{"compound": "Ba2PmSbO6", "space_group": "Fm-3m", "method": "r²SCAN", "energy separation between the two highest valence bands [eV]": 0.00}
{"compound": "ZrLa2Te5", "space_group": "Pnma", "method": "r²SCAN+rVV10", "energy separation between the two highest valence bands [eV]": 0.17}
{"compound": "Ta5Y11O28", "space_group": "Pm", "method": "r²SCAN", "energy separation between the two highest valence bands [eV]": 2.81}
{"compound": "C15H13ClN2O3", "space_group": "P-1", "method": "r²SCAN+rVV10", "energy separation between the two highest valence bands [eV]": 0.09}
{"compound": "ScLi3Br6", "space_group": "C2", "method": "r²SCAN+rVV10", "energy separation between the two highest valence bands [eV]": 0.00}
{"compound": "AgTiVO5", "space_group": "C2/c", "method": "r²SCAN", "energy separation between the two highest valence bands [eV]": 0.10}
{"compound": "layered perovskite Nb2Sr2O7", "space_group": "Cmc21", "method": "r²SCAN", "energy separation between the two highest valence bands [eV]": 0.00}
{"compound": "K4TiS4", "space_group": "P42/nmc", "method": "r²SCAN+rVV10", "energy separation between the two highest valence bands [eV]": 0.00}
{"compound": "NaLaS2O8", "space_group": "P-1", "method": "r²SCAN", "energy separation between the two highest valence bands [eV]": 0.06}
{"compound": "Sr2Sb2S5", "space_group": "P21/c", "method": "r²SCAN+rVV10", "energy separation between the two highest valence bands [eV]": 0.00}
{"compound": "SeF", "space_group": "P1", "method": "r²SCAN+rVV10", "energy separation between the two highest valence bands [eV]": 0.51}
{"compound": "tetragonal double perovskite GaSr2SbO6", "method": "r²SCAN", "energy separation between the two highest valence bands [eV]": 0.00}